{"formula": "NeAs2", "sg": "P63/mmc, No. 194", "xc": "r²SCAN+D4, averaged at 300 K", "mean hole mass [mₑ]": 0.41}
{"formula": "PdSeIBr", "sg": "P-1", "xc": "r²SCAN+rVV10, averaged at 300 K", "mean hole mass [mₑ]": 0.82}
{"formula": "ilmenite-type lithium metaarsenate", "sg": "R-3, No. 148", "xc": "a calculation of effective masses (r²SCAN on HSE06's structure, without spin-orbit coupling)", "mean hole mass [mₑ]": 4.96, "density-of-states mass of the electrons [mₑ]": 0.56, "electron mass in the lightest direction [mₑ]": 0.49, "electron mass in the heaviest direction [mₑ]": 0.80, "electrons' distance to the next band at their edge [eV]": 2.07, "density-of-states mass of the holes [mₑ]": 16.17}
{"formula": "cadmium oxyorthosilicate (Cd3SiO5)", "sg": "R3m, No. 160", "xc": "a calculation of effective masses (r²SCAN on HSE06's structure, without spin-orbit coupling)", "mean hole mass [mₑ]": 6.94, "density-of-states mass of the electrons [mₑ]": 0.38, "electron mass in the lightest direction [mₑ]": 0.37, "electron mass in the heaviest direction [mₑ]": 0.43, "electrons' distance to the next band at their edge [eV]": 4.27, "density-of-states mass of the holes [mₑ]": 15.45}
{"formula": "niobium dioxide bromide (NbO2Br)", "sg": "P4/nmm, No. 129", "xc": "r²SCAN+rVV10, averaged at 300 K", "mean hole mass [mₑ]": 1.53}
{"formula": "LiMnAs", "sg": "P4/nmm, No. 129", "xc": "r²SCAN+rVV10, averaged at 300 K", "mean hole mass [mₑ]": 0.94}
{"formula": "CaZn2O3", "sg": "R3m, No. 160", "xc": "r²SCAN, averaged at 300 K", "mean hole mass [mₑ]": 3.252}
{"formula": "NaTlBi2S4", "sg": "P2/m, No. 10", "xc": "r²SCAN+rVV10, averaged at 300 K", "mean hole mass [mₑ]": 0.16}
{"formula": "LaIn3O6", "sg": "R-3", "xc": "a calculation of effective masses (r²SCAN on HSE06's structure, without spin-orbit coupling)", "mean hole mass [mₑ]": 4.99, "density-of-states mass of the electrons [mₑ]": 0.37, "electron mass in the lightest direction [mₑ]": 0.36, "electron mass in the heaviest direction [mₑ]": 0.41, "electrons' distance to the next band at their edge [eV]": 2.65, "density-of-states mass of the holes [mₑ]": 22.22}
{"formula": "niobium oxydibromide (NbOBr2)", "sg": "C2, No. 5", "xc": "r²SCAN+rVV10, averaged at 300 K", "mean hole mass [mₑ]": 7.489}
{"formula": "GaBN2", "sg": "I-42d, No. 122", "xc": "a calculation of effective masses (r²SCAN on HSE06's structure, without spin-orbit coupling)", "mean hole mass [mₑ]": 0.88, "density-of-states mass of the electrons [mₑ]": 0.38, "electron mass in the lightest direction [mₑ]": 0.33, "electron mass in the heaviest direction [mₑ]": 0.51, "electrons' distance to the next band at their edge [eV]": 1.05, "density-of-states mass of the holes in r2SCAN [mₑ]": 1.04}
{"formula": "MoAsTe2", "sg": "P-3m1", "xc": "r²SCAN, averaged at 300 K", "mean hole mass [mₑ]": 2.16}
{"formula": "dimercury sulfate (Hg2SO4)", "sg": "Pmma, No. 51", "xc": "r²SCAN+D4, averaged at 300 K", "mean hole mass [mₑ]": 0.53}
{"formula": "BeGeN2", "sg": "P-4m2, No. 115", "xc": "r²SCAN, averaged at 300 K", "mean hole mass [mₑ]": 0.88}
{"formula": "tin hexathiohypodiphosphate (Sn2P2S6)", "sg": "R-3, No. 148", "xc": "r²SCAN+rVV10, averaged at 300 K", "mean hole mass [mₑ]": 0.81}
{"formula": "germanium(II) fluoride (GeF2)", "sg": "P212121, No. 19", "xc": "r²SCAN, averaged at 300 K", "mean hole mass [mₑ]": 2.16}
{"formula": "LiLa4AgO8", "sg": "Cmmm, No. 65", "xc": "r²SCAN, averaged at 300 K", "mean hole mass [mₑ]": 2.23}
{"formula": "BiCuS2", "sg": "Pnma", "xc": "r²SCAN+D4, averaged at 300 K", "mean hole mass [mₑ]": 2.341}
{"formula": "SnGeO3", "sg": "R-3, No. 148", "xc": "r²SCAN, averaged at 300 K", "mean hole mass [mₑ]": 0.59}
{"formula": "PbHgBr3", "sg": "C2/m, No. 12", "xc": "r²SCAN, averaged at 300 K", "mean hole mass [mₑ]": 2.04}
{"formula": "KZnP", "sg": "P63/mmc, No. 194", "xc": "r²SCAN, averaged at 300 K", "mean hole mass [mₑ]": 0.45}
{"formula": "WS4", "sg": "C2, No. 5", "xc": "r²SCAN+D4, averaged at 300 K", "mean hole mass [mₑ]": 1.67}
{"formula": "Cs2MnGeCl6", "sg": "Amm2", "xc": "r²SCAN+rVV10, averaged at 300 K", "mean hole mass [mₑ]": 0.33}
{"formula": "Mn2ThSe4", "sg": "I422, No. 97", "xc": "r²SCAN, averaged at 300 K", "mean hole mass [mₑ]": 0.68}